Computed values

a (110)-oriented NiRuSn2Ta2 surface (I-42d) (6.4 Å film) was studied in DFT-PBEsol, where its workfunction equals 4.60 eV.
The (110) surface of Zr3Se4 (C2/m) (10.4 Å film) was studied in DFT-PBEsol, where its workfunction equals 4.30 eV.
The (101) surface of YMn2Ga4 (I4/mmm) (8.0 Å film) was studied in DFT (r2SCAN), where its workfunction equals 4.54 eV.
Within SOGGA, a (100)-oriented Au2Pd5V surface (I4/mmm) (9.8 Å film) is found to have a workfunction of 4.96 eV.
Within DFT (r2SCAN), a (001)-oriented HfNbSn surface (I4/mmm) (15.2 Å film) is found to have a workfunction of 3.72 eV.
Within optPBE-vdW, a (0001)-oriented Pt3Ti2Zn2 surface (R-3m) (13.2 Å film) is found to have a workfunction of 4.56 eV.
a (11-20)-oriented ordered Hf0.5Ti0.5Pd2Al surface (P-6m2) (8.4 Å film) was studied in HISS, where its workfunction equals 4.50 eV.
Within DFT (r2SCAN), a (11-20)-oriented CoNiP4W2 surface (P-3m1) (8.2 Å film) is found to have a workfunction of 4.95 eV.